crystal; symmetry; case; functional; remark; result; experiment
ordered KSn₀.₅Ge₀.₅Sb; P3m1; -; r²SCAN; -; "lattice parameter along the a axis 4.292 angstrom; cell length c 25.97 angstrom"; -
Ta₂O₅; Cmmm; substitutional tungsten on the tantalum site (W_Ta), 25% W; HSE03; -; "calculated widest DOS gap near the Fermi level E_F 2.596 eV; calculated energy of the lowest unoccupied state relative to the highest occupied state 0.000 eV"; undoped Ta2O5 (phase not stated): band gap 3.9 eV
In7Mo; Im-3m; -; PET-OMat-S (machine-learned potential); not the ground state; ΔH_f 0.31 eV per atom; -
NaLiSn4As4; P2/m; -; r²SCAN; -; cell volume per atom 25.1 A^3/atom; -
MoCo (101); P4/mmm; 4.3 Å film; AM05; -; E_vac − E_F 4.59 eV; -
ordered Ga₀.₈Al₀.₂As (112̄0); R3m; 4.1 Å film; PET-OMat-S (machine-learned potential); -; surface energy σ 0.47 J/m^2; -
Mg2CdZn2S5; R3m; -; PET-OMat-S (machine-learned potential); -; C44 19.44 GPa; -
4H-SiC (101̄0); -; 10.7 Å film, hydrogen-capped; HSE06@PBE; -; calculated minimum direct energy gap 3.567 eV; bulk SiC (3C, F-43m): smallest direct gap 6.0 eV (298 K)
TaV; Pm3̄m; -; GGA-PBE; doubtful: it includes the strain energy of another functional's geometry; enthalpy of mixing ΔH_mix with respect to pure Im3̄m vanadium and Im3̄m tantalum 20.15 meV/atom; -
TiNb₂Mo₄; Cm; neutral titanium monovacancy (V_Ti), 28-atom cell; WC; -; density of states within about 0.4 eV of the Fermi energy 0.842 states/eV per atom; -
Ag4CaCdN2I2; I4/mmm; -; GGA-PBEsol; doubtful; cell volume per atom 19.2 A^3/atom; -
Ta3V3AsP5; Cm; -; MACE-MPA-0 (machine-learned potential); -; cell volume per atom 14.8 A^3/atom; -
ordered Ge₀.₅Sn₀.₅O₂ (001); P2₁/c; 7.7 Å film; r2SCAN+D3(BJ)-ATM; doubtful: it includes the strain energy of another functional's geometry; surface energy σ 1.75 J/m^2; -
NbWAl₆; P4/mmm; substitutional zinc on the aluminum site (Zn_Al) (next to 8 Al and 4 W), 8.33% Zn; GGA-PBEsol; -; density of states within about 0.4 eV of the Fermi energy 0.329 states/eV per atom; -
CdSiCTe (112̄0); R3m; 7.8 Å film; r²SCAN; -; "avg. NN distance r_NN 2.067 angstrom; distance between the top and bottom atomic planes of the slab 6.216 angstrom; shortest nearest-neighbor distance 1.720 angstrom"; -
AuAg; -; (112̄0)-oriented slab, about 9 Å thick ({110} on the underlying cubic axes), with Li for the outermost Ag; GGA-PBEsol; -; E_vac − E_F 3.93 eV; -